β-gallium oxide, substitutional K on the Ga site (K<sub>Ga</sub>), charge +1, spin 3/2, on the Ga site with 4 O at a mean 1.84 Å, about C1 symmetry, nucleus: O with 3 Ga at 1.86 to 1.99 Å, 5.31 Å from the atom with the most spin / r2SCAN on HSE06 geometries (remark: a lower, rearranged state exists) / C<sub>Q</sub>(¹⁷O): 2.54 MHz / Voronoi spin population of the atom: 0.314 electrons
reactant complex of the gas-phase protolysis W((CH3)3CN)2(N(CH3)2)2 + HCOOH → W((CH3)3CN)2(N(CH3)2)(HCOO) + HN(CH3)2, singlet / r2SCAN-D4//ωB97X-D3(BJ) (remark: not checked against measurements) / H<sub>rel</sub> (298 K, separated reactants as zero): -42.8 kJ mol⁻¹
amorphous Zn2SiO4, reaction Zn-O + H2 → Zn-H + H-O of one molecule with one Zn-O bond, at one 1.87 Å bond picked as typical, with the attacked Zn bonded to 4 O, and the leaving O to 1 Si and 2 Zn at angles of 111° and 127° to the bond / r2SCAN+rVV10 (remark: this method missed its lab check on reaction energies; a learned potential made the glass; the search is unsure in glasses with a metal; reducing the cations instead may be far more favourable) / ΔG<sub>r</sub> (T = 25 °C, p<sub>i</sub> = 1 bar for every gas): 1.96 eV / ΔG<sub>r</sub> (T = 400 °C, p<sub>i</sub> = 1 bar for every gas): 2.45 eV / ΔG<sub>r</sub> (T = 900 °C, p<sub>i</sub> = 1 bar for every gas): 3.11 eV
amorphous In<sub>2</sub>O<sub>3</sub> (a-In<sub>2</sub>O<sub>3</sub>), In atom (bonded to 6 O; 3.68 Å from the defect) at an O vacancy with one H 2.1 Å away (charge -1; as H on metal; the missing O was bonded to 3 In; the metals nearest to the vacant site are In at 1.6 Å, In at 1.8 Å, In at 2.1 Å, In at 3.6 Å and In at 3.8 Å) / HSE06 on r2SCAN geometries (remark: such values missed their lab check, which had only other elements; a learned potential made the glass; it may ionize in a larger cell; metals trap two of the electrons, and in HSE06 such forms are almost never as stable as charge +1) / ¹¹⁵In quadrupole coupling C_Q (eQV_zz/h): 169 MHz
ZrSiO4 [I41/amd], Al on Si's site next to N on O's site, charge +3, spin 1/2, about C1 symmetry, nucleus: N with 1 O at 1.16 Å, part of the defect and with the most spin / r2SCAN on HSE06 geometries (remark: in a test radical the isotropic part was over 25% off the all-electron value) / isotropic ¹⁴N hfcc: 34.8 MHz / ¹⁴N anisotropic hyperfine constant b (A∥ = a + 2b): 42.4 MHz
hydroxylated (0001) surface of wurtzite ZnO with 5.6 bridging OH groups per nm², surface Zn atom (bonded to 5 O, and to Cl of the adsorbate; 1.0 Å below the adsorbate-free surface's top heavy atom) beside intact adsorbed BCl3, coverage 0.92 per nm² / r2SCAN on r2SCAN+rVV10 geometries (remark: the slab has an unscreened polarization field; at best metastable, as a reacted form is lower; a bond of the surface opens) / Bader charge on Zn in the ground state: 1.35 e / final-state Bader charge of Zn, including the core-hole charge: 1.93 e
zincblende gallium phosphide, substitutional H on the P site (H<sub>P</sub>), charge +2, H relaxed off the site / PBEsol (partly with r2SCAN force constants) + T-matrix (remark: not checked against measurements; the defect's scattering is probably a little low; a charged defect's resonance can depend on the cell's size; rough, as an atom is too loosely held to be harmonic) / frequency of the lowest phonon-scattering resonance, sharp or broad, determined from scattering phase shifts: 1.7 THz
NaCl-type BaO with 4 Ca substituted for Ba per 16 formula units, one quasi-random cell, stress-free, space group P1, pseudocubic axes a ≤ b ≤ c / GGA-PBEsol (remark: not checked against measurements) / unit-cell dimension a: 5.267 Å / length of lattice vector b: 5.311 Å / lattice parameter c: 5.457 Å / V/f.u.: 38.16 Å3 / largest cell-angle deviation Δθ<sub>max</sub> from 90°: 0.4 °
non-crystalline MgSiO<sub>3</sub>, reaction Mg-O + NH3 → Mg-NH2 + H-O of one molecule with one Mg-O bond, at one 1.91 Å bond picked for a low transition state, with the attacked Mg bonded to 5 O, and the leaving O to 1 Si and 2 Mg at angles of 88° and 170° to the bond / r2SCAN on r2SCAN+rVV10 geometries (remark: barely checked against measurements; a learned potential made the glass; other bonds change too; probably about 0.2 eV too low, to judge by coupled cluster on molecules; the search is unsure in glasses with a metal; the attacked bond doesn't fully break) / TS energy (relative to the isolated molecule and bare glass): 0.27 eV
(101)-oriented alpha-cristobalite SiO<sub>2</sub> with 4.9 Q3 Si-OH surface sites per nm², band of the Si-O stretch of OH bonded to Si and Y (one mode per cell) at the reacting site before the step Y-O-H* + HfCl4 → Y-O-HfCl3* + HCl (earlier: YCp3 binds at O-H and loses Cp as CpH, then H2O replaces the grafted group's Cp with OH, releasing CpH (twice)), 1.6 nm² cell / rev-vdW-DF2 (remark: not checked against measurements; one OH had gained or lost an atom beforehand, which the equation doesn't show) / IR intensity per cell with the field normal to the surface: 48 km/mol
amorphous In-Zn oxide (In:Zn = 5:1), O atom (bonded to 4 In; 2.80 Å from the defect) at an O vacancy (charge 0; the missing O was bonded to 3 In and 1 Zn; nearest metals In at 2.0 Å, In at 2.2 Å, In at 2.5 Å, Zn at 3.3 Å and In at 3.5 Å) / LAK on r2SCAN geometries (remark: such values missed their lab check; a learned potential made the glass; it may ionize in a larger cell) / nuclear quadrupole coupling constant C_Q of ¹⁷O: -1.77 MHz
W_Ga + F near the interface of amorphous HfO<sub>2</sub> on amorphous InGaZnO<sub>4</sub>, 6.1 Å into the amorphous InGaZnO4 from interface 1 / HSE06 hybrid DFT (remark: one site in one model) / total spin moment in charge state +2: 0.00 Bohr magnetons
4H-silicon carbide, complex formed by antisite C on the Si sublattice and substitutional Al on the Si site (C<sub>Si</sub>–Al<sub>Si</sub>), 4H polytype, charge 0, spin 1/2, on the quasi-cubic site of Si and the quasi-cubic site of Si, about C1 symmetry, nucleus: C with 4 C at 1.59 to 1.68 Å, part of the defect, 1.59 Å from the atom with the most spin / HSE06 hybrid DFT / smallest-magnitude principal value of the ¹³C hyperfine tensor: -15.7 MHz / intermediate-magnitude principal value of the ¹³C hyperfine tensor: -18.7 MHz / principal ¹³C hyperfine coupling constant of largest magnitude: -19.6 MHz / core polarisation term of the ¹³C isotropic HFCC: 0.89 MHz
hydroxylated anatase TiO<sub>2</sub> (001) facet with 4.7 singly coordinated OH groups per nm², P atom (bonded to 3 O and C) of intact adsorbed BuPO3H2, coverage 0.78 per nm² / HSE06 ΔSCF on r2SCAN+rVV10 geometries (remark: not checked against measurements; the real surface's full reconstruction is left out) / core-level P 2p3/2 binding-energy shift (relative to P bonded to 3 O and C in gaseous BuPO3H2): -0.04 eV
a-HfO<sub>2</sub> functionalized with OH at 6.7 groups/nm², O atom (bonded to C; one of 2 alike) of intact adsorbed Co(CO)3(NO), coverage 0.84 per nm² / r2SCAN ΔSCF on r2SCAN+rVV10 geometries (remark: not checked against measurements; one small patch, and a learned potential made the glass) / initial-state contribution to the oxygen 1s chemical shift from oxygen bonded to carbon in Co(CO)<sub>3</sub>(NO) vapour: 0.12 eV
the reaction Ru(PhEt)(chd)* → Ru(cyclo[C(CHCH3)CHCHCHCHCH])(chd)* + H* on Ru(0001) precovered with 7.5 CO per nm², 1.59 nm² cell, PhEt: ethylbenzene, chd: 1,3-cyclohexadiene / optB88-vdW//rev-vdW-DF2 (remark: the same calculation in rev-vdW-DF2 missed its lab check on clean surfaces' barriers; the barrier may be too high, as the path starts above the reactants' lowest state) / energy barrier for the surface reaction from the adsorbed initial state: 0.71 eV / transition-state destabilisation relative to the clean surface, both energies referenced to the gas (positive = less stable): 0.38 eV
zirconium disilicide (ZrSi<sub>2</sub>) [Cmcm, orthorhombic], Sb<sub>i</sub> migration, axes c < a < b / PBEsol on r2SCAN geometries (remark: not checked against measurements) / in-plane migration barrier, (010) plane: 2.14 eV / upper bound on the migration barrier for three-dimensional diffusion: 3.40 eV / formation energy of the highest transition state for Sb migration, referenced to bulk Sb: 6.18 eV
β-Si<sub>3</sub>N<sub>4</sub>(0001) with 6.0 surface NH<sub>2</sub> and 6.0 surface NH species per square nanometre, reaction N-Zr(NMe2)3* + NH3 → N-Zr(NH2)(NMe2)2* + HNMe2 (co-reactant's ligand exchange; following N-H* + Zr(NMe2)4 → N-Zr(NMe2)3* + HNMe2; the grafted Zr is bonded to one NH and one NH2 of the surface), 1.50 nm² cell / transition-state theory on r2SCAN+rVV10 (remark: this method missed its lab check on barriers) / lg(r/s⁻¹) per free surface site, gas → TS, 1 Torr, 100 °C: -1.6 / lg(r/s⁻¹) per free surface site, gas → TS, 1 Torr, 200 °C: -1.0 / lg(r/s⁻¹) per free surface site, gas → TS, 1 Torr, 300 °C: -0.6 / lg(r/s⁻¹) per free surface site, gas → TS, 1 Torr, 400 °C: -0.3 / log10 of the surface reaction rate constant in s⁻¹, starting from the adsorbed state, at 100 °C: 0.7 / log10 of the surface reaction rate constant in s⁻¹, starting from the adsorbed state, at 200 °C: 3.1
amorphous ternary oxide containing gallium and zinc in a mole ratio of 5 to 1, Ga atom (bonded to 4 O; 3.30 Å from the defect) at an O vacancy (charge +2; the missing O was bonded to 3 Ga; nearest metals Ga at 1.8 Å, Ga at 2.4 Å, Ga at 2.6 Å, Ga at 2.9 Å and Ga at 3.3 Å) / HSE06 on r2SCAN geometries (remark: such values missed their lab check; a learned potential made the glass; includes a lasting rearrangement of the glass) / ⁷¹Ga QCC (C_Q): 19.3 MHz
In-site-doped In<sub>2</sub>O<sub>3</sub> (Ia-3) with [Ge]/([Ge] + [In]) = 1.56% (4.8×10²⁰ cm⁻³), periodic array of neutral dopants, site beside 6 O, at the undoped r2SCAN lattice, site symmetry -3, no spin-orbit coupling / TASK on r2SCAN geometries (remark: not checked against measurements; another form is close in energy, and other methods may prefer it) / Fermi energy measured from the bottom of the conduction band in the dopant-free host with as many added electrons and a uniform neutralizing background: 0.761 eV
clean Ni(111), ordered monolayer of the phosphonic acid C12H24F3O3P (R-PO(OH)2 → RPO3H* + ½ H2, R = 12,12,12-trifluorododecyl), 3.85 molecules per nm², 1 per cell / BEEF-vdW on rev-vdW-DF2 geometries (remark: not checked against measurements) / ΔE<sub>rxn</sub> per molecule (vs uncoated surface + gas, negative if favourable): -1.46 eV / work function of the unfunctionalized surface: 5.28 eV
interstitial Pd solute atom in hydrogenated amorphous silicon carbonitride SiCN:H (39% H), charge -1, mean over cells' lowest sites / r2SCAN meta-GGA (remark: the glass is a bond-switching model) / atoms-in-molecules (AIM) charge on Pd: -0.42 e / total magnetic moment: 1 Bohr magnetons
aqueous [Sc(C6H4O2)(OH)(H2O)3], distorted octahedral, singlet, ligand bound by 2 phenolic O; ligand, in any protonation state: catecholate / B3LYP-D4/C-PCM with no outer waters / bond length r(O-H) at the H bearing the most positive charge: 0.971 Å / zero-point vibrational energy (ZPVE): 446.1 kJ mol⁻¹ / coordination number of Sc: 6
bare monoclinic ZrO2(-111), N atom (in C2H6N; bonded to 2 C, and to Zr of the surface; N-C 1.43 to 1.45 Å, N-surface Zr 2.13 Å) of the adsorbed product of the step Hf(NMe2)3* → Hf(NMe2)2* + NMe2* (earlier: Hf(NMe2)4 dissociates at its bond to NMe2), coverage 0.75 per nm² / r2SCAN on r2SCAN+rVV10 geometries (remark: the product may have lower forms) / Bader charge on N in the ground state: -1.28 e / final-state Bader charge of N, including the core-hole charge: -1.21 e / extra electrons in the adsorbate's Bader volumes with the core hole relative to the ground state (overestimate of charge transfer): 0.28